Calculated properties

Mg2ZnAs2P4 (space group P-42m) by LDA (remark: doubtful: the cell and its end members may not have kept one structure) -> energy of mixing from Mg3As2P4 and Zn3As2P4 in the P-43m structure 1.006 meV/atom